Computed values

We ran rev-vdW-DF2 on the band of the symmetric C-H stretch of CH3 bonded to N (4 modes per cell) at the reacting site after the step Hf(NMe2)4 → Hf(NMe2)3* + NMe2* on Ru(0001) (clean) (supercell cross-section 1.0 nm²) (remark: not checked against measurements; the product may have lower forms) and found that its IIR per cell (E ⊥ surface) is 64 km/mol.
We ran rev-vdW-DF2 on the band of the bend of OH bonded to Si (mixed with the Si-O stretch of OH bonded to Si; the lower in wavenumber of 2 such; one mode per cell) at the reacting site before the step O-H* + HfBr4 → O-HfBr3* + HBr on alpha-cristobalite SiO2 (101) surface carrying 4.9 × 10¹⁴ single silanols/cm² (supercell cross-section 1.6 nm²) (remark: not checked against measurements) and found that its IIR per cell (E ⊥ surface) is 200 km/mol.
We ran r²SCAN+rVV10 on the band of the symmetric B-H stretch of BH2 bonded to two Si (one mode per cell) at the reacting site after the step BH3(g) + H* → BH2* + H2(g) (at a surface Si atom) on H/Si(001)-(2×1) (supercell cross-section 2.4 nm²) (remark: not checked against measurements; this method's intensities are noisy on Si and Ge, and weak ones by twofold or more; the product may have lower forms) and found that its IIR per cell (E ⊥ surface) is 13 km/mol.
We ran rev-vdW-DF2 on the band of the antisymmetric N-H stretch of weakly hydrogen-bonded NH2 bonded to Si (one mode per cell) at the reacting site after the step N-H* + HfCp(NMe2)3 → N-Hf(C5H5)(NMe2)2* + HNMe2 on β-phase Si3N4 (0001) surface with areal densities of 6.0 NH2/nm² and 6.0 NH/nm² (supercell cross-section 1.5 nm²) (remark: not checked against measurements; the product may have lower forms) and found that its IIR per cell (E ⊥ surface) is 6.8 km/mol.
When the band of the bend of OH bonded to three Mg and Mo (the higher in wavenumber of 2 such; one mode per cell) at the reacting site after the step O-H* + MoO2Cl2 → O-MoO2Cl* + HCl on hydroxylated MgO(111), with 13.1 bridging OH per nm² (supercell cross-section 0.9 nm²) is calculated with DFT-PBEsol (remark: not checked against measurements; the product may have lower forms), the IIR per cell (E ⊥ surface) is 130 km/mol.
We ran r²SCAN+rVV10 on the band of the Al-O stretch of OH bonded to two Al (one mode per cell) at the reacting site after the step O-H* + MoF6 → O-MoF5* + HF on hydroxyl-covered (0001) face of alpha-Al2O3 with 15.3 bridged OH groups/nm² (supercell cross-section 1.4 nm²) (remark: not checked against measurements; the product may have lower forms; less sure, as it couples to atoms that were held) and found that its IIR per cell (E ⊥ surface) is 1.7 km/mol.
We ran DFT-PBEsol on the band of the bend of OH bonded to two Hf (the higher in wavenumber of 2 such; 3 modes per cell) on hydroxylated (-111) surface of monoclinic HfO2 with 2.3 terminal OH/nm² and 2.3 bridging OH/nm² (supercell cross-section 1.3 nm²) (remark: not checked against measurements; rough, from few k-points) and found that its in-plane IR intensity per cell (x + y) is 360 km/mol.
We ran rev-vdW-DF2 on the band of the antisymmetric Mo-O stretch of O bonded to Mo (mixed with the twist of NH2 bonded to Al and Mo; one mode per cell) at the reacting site after the step N-H* + MoO2Cl2 → N-MoO2Cl* + HCl on AlN(10-10) with 1 ML NH2 atop surface Al and 1 ML H atop surface N (one per site) (supercell cross-section 0.9 nm²) (remark: not checked against measurements; the product may have lower forms) and found that its IIR per cell (E ⊥ surface) is 17 km/mol.
We ran rev-vdW-DF2 on the band of the bend of H bonded to two Si (mixed with the bend of SiH bonded to two Ge; the higher in wavenumber of 2 such; one mode per cell) at the reacting site after the step H* + H* → H2(g) (with both atoms from the first of two neighbouring top atoms that aren't dimerised (SiH-H and SiH-H); each site atom also has an outer H) on H-covered Ge(001)-2×1, with its top layer of Si (supercell cross-section 2.6 nm²) (remark: not checked against measurements; the product may have lower forms) and found that its IIR per cell (E ⊥ surface) is 1.9 km/mol.
When the band of the bend of GeH bonded to Ge and two Si (2 modes per cell) at the reacting site before the step Si-H* + HfCl4 → Si-HfCl3* + HCl on Si0.5Ge0.5(100)-(2×1) at 1 ML H coverage (one H on each dimer atom) (supercell cross-section 1.2 nm²) is calculated with DFT-PBEsol (remark: not checked against measurements; one random arrangement of the alloy), the IIR per cell (E ⊥ surface) is 0.3 km/mol.